DFT results

Compound  Symmetry  Functional  Mean Bader charge (Ca) [e]  Mean Bader charge (Ru) [e]  Mean Bader charge (Pd) [e]  Mean Bader charge (Si) [e]
CaRuPdSi$_2$  I-4m2, tetragonal  r²SCAN  1.41  -0.88  -0.90  0.18